LDA run on Co₃NiSi₄ (R3) finished: mean atomic volume = 10.4 A^3/atom